DFT-HSE06 predicts that PtSnS (Pca21) has a calculated smallest direct gap of 1.22 eV.

DFT-HSE06 predicts that the lanthanum yttrium aluminum oxide LaYAl2O6 (Imm2) has a calculated smallest direct gap of 5.76 eV, a ρ of 5.98 g/cm3 and a ΔE vs. competing phases of 33 meV/atom.